Calculated properties

SiMe3(NMe2) adsorbed on hydroxylated α-Al2O3(0001), with 5.1 terminal OH and 5.1 bridging OH per nm² (coverage 0.73 per nm², intact) was studied in r2SCAN+rVV10 (remark: a bond of the surface opens), where its surface preparation energy (distortion to the adsorption geometry) equals 1.55 eV, its adsorbate preparation energy equals 0.47 eV, its interaction energy of the deformed adsorbate and surface equals -2.90 eV and its non-local van der Waals contribution to the adsorption energy equals -0.65 eV. K on In's site in InAlP2 in P-4m2 was studied in r²SCAN, where its shortest K–P bond length, q = +1 equals 2.90 angstrom, its Δr(K) from the lattice site, q = +1 equals 1.00 angstrom, its shortest K–P bond length, q = -1 equals 2.79 angstrom, its Δr(K) from the lattice site, q = -1 equals 0.57 angstrom, its shortest K–P bond length, q = -2 equals 2.81 angstrom and its Δr(K) from the lattice site, q = -2 equals 0.16 angstrom. Within transition-state theory with Eckart tunneling on PBE0-D3(BJ)//ωB97X-D3(BJ), the formation of CH3Si(CH3)2GeH3 from SiH(CH3)3 and GeH2 via gas-phase insertion (remark: the same calculation in ωB97M-V missed its lab check on rates; a lower saddle may exist; overstated, as the saddle lies below the reactants; may be far slower at low pressure) is found to have a decadic logarithm of the reaction rate constant in cm³ per molecule per second at 100 °C in the high-pressure limit of -9.4, a decadic logarithm of the reaction rate constant in cm³ per molecule per second at 200 °C in the high-pressure limit of -9.4, a decadic logarithm of the reaction rate constant in cm³ per molecule per second at 300 °C in the high-pressure limit of -9.5 and a decadic logarithm of the reaction rate constant in cm³ per molecule per second at 400 °C in the high-pressure limit of -9.8. Y-doped layered hexagonal AlN (33.3% of cation sites, layers held flat) (epitaxially strained to the (0001) plane of the wurtzite phase at -3% biaxial strain, single Al32Y16N48 SQS) was studied in r2SCAN+rVV10, where its cell volume normalized per cation site equals 26.01 Å³, its lattice constant ratio (c/a) equals 1.757 and its (σ_xx + σ_yy)/2 with z along the plane normal, tensile positive equals -11.6 GPa. An O atom (bonded to 2 Ga and 1 Zn; 3.03 Å from the defect) at an O vacancy with one H 2.3 Å away (charge -1; as H on metal; the missing O was bonded to 2 Ga and 1 Zn; the metals nearest to the vacant site are Zn at 1.2 Å, Ga at 1.7 Å, Ga at 2.5 Å, Ga at 3.0 Å and Ga at 3.1 Å) in amorphous Ga-Zn oxide (Ga:Zn = 2:1) was studied in r²SCAN (remark: such values missed their lab check; a learned potential made the glass; metals trap two of the electrons), where its ¹⁷O quadrupole coupling C_Q (eQV_zz/h) equals 5.55 MHz and its η (EFG) equals 0.43. Within ωB97M-V/SMD//B3LYP-D4, the eighth intermediate in the aqueous oxidation of the Ge-Si bond of Ge(OH)3-SiH3 (a cluster model of SiGe) by peracetic acid with HF (3 further explicit waters, etchant at 1 mol/L, its parts already together, multistep oxidation; at this point: with the bond broken and nothing in its place) is found to have an IAO charge on the central Ge atom of 0.90 e and a leaving Si atom charge (IAO) of 1.01 e. Within rev-vdW-DF2 with HSE06 band edges, Li_Si in zircon-type ZrSiO4 (chemical potentials referenced to the elemental phases) (remark: an unsure finite-size correction; not checked against measurements) is found to have a formation energy with the Fermi level at midgap of 5.70 eV and a most stable charge state with the Fermi level at midgap of -3 e. Within HISS, an O vacancy with 2 N in place of 2 O beside it near the interface of amorphous SiO2 on amorphous InGaZnO4 (depth in a-InGaZnO4 = 0.8 Å, relative to interface 1) (remark: one site in one model; a metastable level in HSE06; involves a charge at which two N have bonded as N2 or its anion; includes a wider rearrangement of the stack; an unsure charge correction; its depth differs with its charge; the same calculation in HSE06 missed its lab check) is found to have a thermodynamic transition level ε(+2/+1) relative to the valence band maximum of amorphous InGaZnO4 of 1.48 eV. Within r2SCAN molecular dynamics, the recoil ejection of F from the surface of initially bare Al(100), then modified (added F: 18.9 per nm²) (kick along the outward normal to the F atom, which has 1 F-Al bond to the surface and lies 0.01 Å below the highest atom, 1.27 nm² cell at 0 K, one trajectory after a recoil of 9.075 eV) is found to have a perpendicular kinetic energy E_⊥ of F at 5.75 fs of 7.73 eV, a perpendicular kinetic energy E_⊥ of F at 12.21 fs of 5.66 eV, a perpendicular kinetic energy E_⊥ of F at 18.4 fs of 4.15 eV, a perpendicular kinetic energy E_⊥ of F at 27.13 fs of 2.75 eV, a perpendicular kinetic energy E_⊥ of F at 37.36 fs of 1.98 eV and a perpendicular kinetic energy E_⊥ of F at 50.8 fs of 1.55 eV. BAs (F-43m) with 6.25% of the B atoms replaced by Cd (2.3×10²¹ cm⁻³) (periodically repeated neutral dopants, lattice constants fixed at the undoped r2SCAN values) was studied in r²SCAN (remark: the same calculation in HSE06 missed its lab check), where its spin-orbit correction to the optical mass of the rigid-band host at equal hole concentration equals 6 %. Hf in place of one Si atom 2.1 Å below the Sc-terminated ScSi(010) surface (axes c < a < b, Hf relaxes off the site) was studied in rev-vdW-DF2 (remark: this method missed its lab check on pure metals; a host atom moved far off its site; reference state: run without spin, though it may be magnetic), where its impurity segregation energy, E(this site) − E(same site type 5.4 Å deep) equals -0.56 eV. Within LC-ωPBE-D3(BJ)/SMD//B3LYP-D4, the aqueous cleavage of the Si-Si bond of Si(NH2)3-SiH3 (a cluster model of silicon-rich nitride) by F⁻ (3 further explicit waters, etchant at 1 mol/L, associative path) (remark: this method missed its lab check; the change with temperature is unreliable) is found to have a log10 k (Eyring, per bond, k in s⁻¹, 80 °C, 1 M etchant) of 0.0. Within r2SCAN+rVV10//rev-vdW-DF2, MoO(OH)Cl2* dissociation to MoO2Cl2* and H* on Mo/Si-terminated t-MoSi2(110) (remark: this method puts whole depositions too far uphill) is found to have a surface reaction energy ΔE, each adsorbate in its own cell of 0.01 eV. the reaction AlH(CH3)2Cl* → AlH(CH3)Cl* + CH3* on Al-terminated NiAl(100) was studied in rev-vdW-DF2 (remark: this method puts whole depositions too far uphill; a bond is so stretched that an adsorbate may be little more than its pieces), where its surface reaction energy ΔE, each adsorbate in its own cell equals -0.55 eV. Within PBEsol, the solute Bi on the (111) surface of Cu in Fm-3m (unreconstructed, with the A step (close-packed, with a square microfacet), on the vicinal (557) surface with terraces 12.4 Å wide, one Bi per 7.6 Å of step) (remark: the same calculation in r2SCAN+rVV10 missed its lab check) is found to have a step binding energy (most stable step site vs. most stable terrace site, positive if the step is favored) of 0.47 eV, a change in step formation energy per unit length when Bi moves from a terrace site to a step site of -63 meV/Å, a dilute-limit Boltzmann estimate of log10(best step site occupancy/best terrace site occupancy) at 25 °C of 8.0, a dilute-limit Boltzmann estimate of log10(best step site occupancy/best terrace site occupancy) at 200 °C of 5.1 and a dilute-limit Boltzmann estimate of log10(best step site occupancy/best terrace site occupancy) at 400 °C of 3.6. The (B_C + Si_C) complex in 4H-SiC (most stable configuration of each charge state) was studied in HSE06 (remark: not checked against measurements), where its ΔV_rel (q = -1, E_F = E_V) equals 20.6 Å³, its trace of the relaxation volume tensor for q = -1, E_F at the CBM equals 20.3 Å³, its slope of defect formation energy vs. (001) biaxial tensile strain, charge state -1, Fermi level at VBM equals -497 meV/%, its lowest slope of formation energy vs. tensile strain among defect orientations, uniaxial stress along [100], charge -1, Fermi level at the valence band maximum equals -201 meV/% and its maximum strain derivative of the defect formation energy over orientations, uniaxial tension along [100], charge state -1, Fermi level at the VBM equals -189 meV/%.